DFT results

Within r2SCAN meta-GGA, amorphous Mo33Ta8W59 alloy (remark: a learned potential made the glass; some cells are partly ordered; not converged) is found to have a 300 K thermopower of 2.3 μV/K.
Within r2SCAN meta-GGA, amorphous Mo27Pd14Ti59 alloy (remark: a learned potential made the glass; not converged) is found to have a 300 K thermopower of 1.2 μV/K.
amorphous B24Ca54Si15Zr7 alloy was studied in r2SCAN meta-GGA (remark: a learned potential made the glass; not converged), where its 300 K thermopower equals -4.0 μV/K.
Within r2SCAN meta-GGA, amorphous Ni35Zr65 alloy (remark: a learned potential made the glass; not converged) is found to have a 300 K thermopower of 1.0 μV/K.
amorphous W76Zn24 was studied in r2SCAN meta-GGA (remark: a learned potential made the glass; some cells are partly ordered; not converged), where its 300 K thermopower equals 1.4 μV/K.
amorphous Cu59Zr41 alloy was studied in r2SCAN meta-GGA (remark: a learned potential made the glass; not converged), where its 300 K thermopower equals 1.9 μV/K.